First-principles data

A substitutional H impurity at the O site (next to 2 Ti) in O8SiTi3 (P-4m2, No. 115) (1 in 16) was studied in DFT-PBE, where its net spin magnetization integrated over the cell equals 1.001 μ_B and its largest local magnetic moment (spin contribution) equals 0.250 μ_B.

Within DFT-PBEsol, a substitutional Pt impurity at the Cr site in spinel CdCr2S4 (25% Pt) (remark: doubtful: the moment doesn't fit the electron count, so bands are partly filled on this k-mesh) is found to have a net spin magnetization integrated over the cell of 8.193 μ_B and a largest local magnetic moment (spin contribution) of 2.583 μ_B.

Measurements on bulk S3Sb2 (Pnma) find a smallest direct gap of 1.72 eV (single crystal, optical absorption). Within HSE06@PBE, a freestanding sheet of S3Sb2 (R-3m, No. 166) (1 layer) is found to have a theoretical minimum direct band gap of 1.397 eV.

Within rSCAN, a (010)-oriented slab of SiZr (about 8 Å thick, with Sn for the outermost Si) is found to have a work function Φ of 4.3 eV.

Within DFT-PBEsol, the (0001) face of In3Ni2 (P-3m1, No. 164) (21.1 Å film) is found to have a ⟨dNN⟩ of 2.618 Å, a height difference between the highest and lowest nuclei in the film of 19.53 Å and a smallest interatomic separation of 2.596 Å.

Cl2CsIPb (P4/mmm, No. 123) was studied in rSCAN, where its harmonic mean of the directional hole effective masses equals 0.183 m0.

A substitutional Pb impurity at the Sn site in CuF6Sn (P-1, No. 2) (1 in 4) was studied in DFT-PBEsol, where its cell length a equals 5.158 Å, its b-axis lattice constant equals 5.222 Å, its lattice parameter c equals 5.452 Å, its average distance from the impurity site to the 6 nearest atoms equals 2.111 Å and its volumetric strain based on volume per atom equals 1.714 %.

Within PET-OMat-S (machine-learned potential), the (001) face of Ge5SiTa3 (C2, No. 5) (6.7 Å film) is found to have a surface formation energy of 1.4 J/m^2.

Al2As3In3N2 (Cm, No. 8) was studied in LAK (remark: doubtful: it includes the strain energy of another functional's geometry), where its ΔEf equals -0.4 eV/atom.

Within PBE+D3(BJ), KO3RbSn2 (R-3m, No. 166) is found to have a theoretical E_gap of 1.0 eV.

Within PET-OMat-S (machine-learned potential), the (11-20) surface of TiTaSi2 (R-3m) (5.4 Å film) is found to have a surface formation energy of 1.8 J/m^2.

Within DFT (LDA), O substituting for C in TiMoC (P3m1) (25% O) is found to have a D(E) averaged from about 0.4 eV below to about 0.4 eV above EF of 0.509 states/eV per atom.

Within PBE+D3(BJ), HfSeTe (P3m1) is found to have a volume of 27 Å3/atom.

Si2CO2 (I-4m2) was studied in DFT (LDA), where its theoretical minimum direct band gap equals 2.729 eV.

BaPPd2Sb (P4mm, No. 99) was studied in LAK (remark: doubtful), where its D(E) averaged from about 0.4 eV below to about 0.4 eV above EF equals 0.344 states/eV per atom.

Within PET-OMat-S (machine-learned potential), the (110) surface of Sc2YN3 (I4/mmm) (4.6 Å film) is found to have a surface formation energy of 0.9 J/m^2.